Mg on the Li site in LiBaOH [P4/nmm] (1 of 8 replaced) was studied in r²SCAN, where its unit cell dimension a equals 3.908 angstrom, its length of lattice vector c equals 7.836 angstrom, its mean distance between the dopant and its 5 nearest neighbours equals 1.965 angstrom and its volume change per atom equals 2.484 %.
Within r²SCAN, intermetallic PtNi₂Cu₃Al₆ [P4mm] is found to have a unit cell dimension a of 2.924 angstrom and a length of lattice vector c of 17.90 angstrom.
Within r²SCAN, Ga on the Co site in cobalt aluminum silicide CoAlSi [F-43m] (1 of 8 replaced) is found to have a unit cell dimension a of 5.505 angstrom, a mean distance between the dopant and its 8 nearest neighbours of 2.546 angstrom and a volume change per atom of 2.856 %.
Within PBEsol, N on the O site (next to 1 As and 3 H) in NaH₄AsO₅ [P2₁/m] (N doping level: 5%) (remark: doubtful: the cells may differ in a second way, such as a distortion that only some of them made, so their differences needn't come from the stated change) is found to have a unit cell dimension a of 5.474 angstrom, a unit-cell parameter b of 7.148 angstrom, a length of lattice vector c of 5.847 angstrom, a mean distance between the dopant and its 4 nearest neighbours of 1.465 angstrom and a volume change per atom of 0.276 %.
S on the O site (10-fold site) in rhombohedral SrUO₄ (S doping level: 6.25%) was studied in r²SCAN, where its unit cell dimension a equals 4.184 angstrom, its length of lattice vector c equals 17.95 angstrom, its mean distance between the dopant and its 10 nearest neighbours equals 2.895 angstrom and its volume change per atom equals 10.18 %.
Within r²SCAN, Zr on the Ti site (site 1 of 2) in hafnium titanium vanadium nitride HfTi₂VN₄ [P4mm] (1 of 8 replaced) is found to have a unit cell dimension a of 3.058 angstrom, a length of lattice vector c of 8.648 angstrom, a mean distance between the dopant and its 6 nearest neighbours of 2.207 angstrom and a volume change per atom of 1.631 %.
GeCr₂VSe₆ [R3] was studied in r²SCAN, where its unit cell dimension a equals 6.463 angstrom and its length of lattice vector c equals 17.23 angstrom.
P substituting for S in PdSeS [P3m1] (1 in 9) was studied in r2SCAN+D3(BJ), where its unit cell dimension a equals 3.655 angstrom, its length of lattice vector c equals 4.708 angstrom, its mean distance between the dopant and its 3 nearest neighbours equals 2.458 angstrom and its volume change per atom equals -1.673 %.
the hafnium selenide Hf₂Se₃ [P2₁/m] was studied in r²SCAN, where its unit cell dimension a equals 6.724 angstrom, its unit-cell parameter b equals 3.765 angstrom, its length of lattice vector c equals 9.440 angstrom, its crystallographic density D_x equals 8.495 g/cm3, its average nearest-neighbour interatomic distance equals 2.666 angstrom and its lattice parameter β (conventional cell) equals 103.7 °.
Within r²SCAN, Co substituting for Ru in TaRuCu2 [I4/mmm] (1 in 9) is found to have a unit cell dimension a of 3.629 angstrom, a length of lattice vector c of 8.158 angstrom, a mean distance between the dopant and its 12 nearest neighbours of 2.649 angstrom and a volume change per atom of -0.701 %.
Within PBEsol, Pd substituting for Ni (next to 12 Ni) in Fe3Ni13 [P-6m2] (1 in 39) is found to have a unit cell dimension a of 4.942 angstrom, a length of lattice vector c of 8.054 angstrom, a mean distance between the dopant and its 12 nearest neighbours of 2.520 angstrom and a volume change per atom of 0.940 %.
Sc₂SiS [R-3m] was studied in r²SCAN, where its unit cell dimension a equals 3.747 angstrom, its length of lattice vector c equals 18.95 angstrom, its crystallographic density D_x equals 3.244 g/cm3, its average nearest-neighbour interatomic distance equals 2.677 angstrom and its minimum interatomic distance equals 2.676 angstrom.
Sc₄AsSe₃ [I4/mmm] was studied in r²SCAN, where its unit cell dimension a equals 5.466 angstrom, its length of lattice vector c equals 10.98 angstrom, its crystallographic density D_x equals 4.976 g/cm3, its average nearest-neighbour interatomic distance equals 2.695 angstrom and its minimum interatomic distance equals 2.630 angstrom.
Within PBEsol, Zr3Pd2Al [P4/mmm] is found to have a unit cell dimension a of 2.994 angstrom, a length of lattice vector c of 12.02 angstrom, a crystallographic density D_x of 7.916 g/cm3, an average nearest-neighbour interatomic distance of 2.903 angstrom and a minimum interatomic distance of 2.888 angstrom.
the scandium indium aluminum nitride Sc₂InAlN₄ [Cmmm] was studied in r²SCAN, where its unit cell dimension a equals 6.286 angstrom, its unit-cell parameter b equals 8.917 angstrom and its length of lattice vector c equals 3.124 angstrom.
Within r²SCAN, Pt on the Mn site (11-fold site) in manganese germanide Mn₂Ge [P6₃/mmc] (1 of 24 replaced) is found to have a unit cell dimension a of 4.272 angstrom, a length of lattice vector c of 5.330 angstrom, a mean distance between the dopant and its 11 nearest neighbours of 2.717 angstrom and a volume change per atom of 1.978 %.
Within r²SCAN, Si on the Al site in intermetallic Nb₂CuAl₃ [R-3m] (1 of 12 replaced) is found to have a unit cell dimension a of 5.113 angstrom, a length of lattice vector c of 11.86 angstrom, a mean distance between the dopant and its 6 nearest neighbours of 2.511 angstrom and a volume change per atom of -1.010 %.
Bi on the Si site in palladium silicide Pd₂Si [Fm-3m] (1 of 8 replaced) was studied in r²SCAN, where its unit cell dimension a equals 5.784 angstrom, its mean distance between the dopant and its 8 nearest neighbours equals 2.713 angstrom and its volume change per atom equals 4.943 %.
the sodium scandium bismuth oxide NaScBi₂O₆ [R3] was studied in HSE06, where its unit cell dimension a equals 5.581 angstrom and its length of lattice vector c equals 15.58 angstrom.
Within r²SCAN, In₆Ga₂P₃As₅ [P1] is found to have a unit cell dimension a of 4.178 angstrom, a unit-cell parameter b of 7.248 angstrom and a length of lattice vector c of 14.53 angstrom.
Within r²SCAN, the rubidium potassium chloride RbK₂Cl₃ [Immm] is found to have a unit cell dimension a of 4.517 angstrom, a unit-cell parameter b of 6.417 angstrom and a length of lattice vector c of 13.59 angstrom.
the barium lanthanum iridium oxide Ba₂LaIrO₆ [R-3] was studied in r²SCAN, where its unit cell dimension a equals 6.095 angstrom and its length of lattice vector c equals 14.67 angstrom.
Lu on the Sc site in intermetallic ScCuGa₂ [P4/mmm] (1 of 8 replaced) was studied in r²SCAN, where its unit cell dimension a equals 4.004 angstrom, its length of lattice vector c equals 4.000 angstrom, its mean distance between the dopant and its 12 nearest neighbours equals 2.863 angstrom and its volume change per atom equals 0.955 %.
Within r²SCAN, Te on the Mg site (4-fold site) in hexagonal Mg₃BN₃ (1 of 18 replaced) is found to have a unit cell dimension a of 3.594 angstrom, a length of lattice vector c of 15.99 angstrom and a volume change per atom of 3.151 %.